Simulation summary

We ran r2SCAN+rVV10 on the band of the Ru-O stretch of OH bonded to Ru (mixed with the Ru-O stretch of O bonded to Ru and Si; one mode per cell) at the reacting site after the step O-Ru(C5H5)* + H2O + H2O → O-Ru(OH)* + CpH + H2O (earlier: RuCp2 binds at O-H and loses Cp as CpH) on (101)-oriented alpha-cristobalite SiO2 with 4.9 Q3 Si-OH surface sites per nm² (simulation cell of 1.6 nm²) (remark: such values missed their lab check in r2SCAN+rVV10; the product may have lower forms; less sure, as it couples to atoms that were held) and found that its harmonic vibrational wavenumber ν̃ is 620 cm⁻¹ and its harmonic frequency of the deuterated isotopologue (D replacing H) is 617 cm⁻¹.
When the band of the symmetric Mo-O stretch of O bonded to Mo (one mode per cell) at the reacting site after the step Si-H* + MoO2Cl2 → Si-MoO2Cl* + HCl on H-passivated Si(100)-2×1 surface made up of H–Si–Si–H dimers (simulation cell of 1.2 nm²) is calculated with DFT-PBEsol (remark: another conformer than in r2SCAN+rVV10; the product may have lower forms), the harmonic vibrational wavenumber ν̃ is 994 cm⁻¹.
We ran r2SCAN+rVV10 on a gain peak (mostly the O-H stretch of hydrogen-bonded OH bonded to Ga and In) in the infrared difference spectrum (after less before, reacting groups only, field normal to the surface, 20 cm-1 line width) of the step O-H* + O-SiH2(NEt2)* → (O)2SiH2* + HNEt2 (earlier: SiH2(NEt2)2 binds at O-H and loses NEt2 as HNEt2) on amorphous InGaZnO4 surface model (OH coverage = 6.9 nm⁻²) (simulation cell of 1.2 nm²) (remark: such values missed their lab check in r2SCAN+rVV10; one small patch, and a learned potential made the glass; the product may have lower forms) and found that its harmonic vibrational wavenumber ν̃ is 3317 cm⁻¹.